First-principles data

With r2SCAN (Freysoldt), we obtain for threefold-coordinated oxygen vacancy adjacent to Sn in 5 nm HfO$_2$ on 3 nm SiO$_2$ a binding energy of 0.379 eV, a memory window of 1.86 V, a log10 of the retention time in s of 2.65 and a log10 of the erase time in s of -0.268.